Calculated properties

formation of HCO* and OH* from HCOOH* on molybdenum (110) precovered with CH2CHCHCH2 at an areal density of 1.8 × 10¹⁴ cm⁻², simulation cell of 1.12 nm² in the surface plane by RPBE//rev-vdW-DF2 (remark: the layer has a lower arrangement that the search missed; any barrier to entering the layer is left out) -> TS energy vs. gas-phase reactant -0.36 eV
*Ir(CH2CHCH2)(CO)3 → *Ir(CH2CCH2)(CO)3 + *H on Ir(211) predosed with hydrogen to 5.5 atoms nm⁻², simulation cell of 1.82 nm² in the surface plane by r2SCAN+rVV10//rev-vdW-DF2 (remark: the same calculation in rev-vdW-DF2 missed its lab check on clean surfaces' barriers) -> TS energy vs. gas-phase reactant -3.57 eV, change in transition-state energy from the clean surface, with both energies relative to the gas 1.13 eV